Formula  Case  Method  Remark  Transition-state energy relative to the gas-phase reactant [eV]
reaction RuCp2* → Ru(cyclo[CCHCHCHCH])(Cp)* + H* on Ru(0001) precovered with 7.5 NH per nm²  simulation cell of 1.59 nm² in the surface plane  optB88-vdW//rev-vdW-DF2  the same calculation in rev-vdW-DF2 missed its lab check on clean surfaces' barriers; the layer has a lower arrangement that the search missed; any barrier to entering the layer is left out  -0.29
Si2H6* decomposition to 2 SiH3* on the (110) surface of molybdenum already carrying 2.3 cyclopentadienyl (Cp) groups per square nanometer  simulation cell of 1.75 nm² in the surface plane  optB88-vdW//rev-vdW-DF2  the same calculation in rev-vdW-DF2 missed its lab check on clean surfaces' barriers; the path may rise further; any barrier to entering the layer is left out; only an estimate, as no saddle converged  -0.47